At the r2SCAN level, C11b WSi₂ with S substituted on Si sites at the (112)[1-10] symmetric tilt grain boundary (substituting on the most open Si site, one solute atom per 0.82 nm²) (remark: not checked against measurements) shows a segregation energy from a substitutional site in bulk WSi2 (negative if bound) of -0.51 eV.